Simulation summary

## monoclinic Au2K2P2Se6 in C2/m
r2SCAN+rVV10 shifted to the HSE06 gap results
refractive index in the long-wavelength limit: 2.54
high-frequency relative permittivity: 6.43
real refractive index (589 nm): 2.84
birefringence in the long-wavelength limit: 0.054
birefringence at 589 nm: 0.231
direct absorption onset at α = 1 μm⁻¹: 2.08 eV

## trigonal Ca3N2 in P-3m1
r2SCAN with spin–orbit coupling results
energy separation of the spin-split valence bands: 0.00 meV
valence-band linear Rashba/Dresselhaus spin-splitting coefficient: 0.00 eV Å
spin-splitting energy ΔE (CB): 0.00 meV
spin-splitting strength α in the conduction band: 0.00 eV Å

## tetragonal AsNiPd in P4/nmm
DFT (r2SCAN) results
ε1 at 633 nm: 2.3
optical dielectric constant (imaginary part, 633 nm): 15

## tetragonal MoW6Zr in P4/mmm
DFT (r2SCAN) results
density of electronic states at εF: 0.41 per eV per atom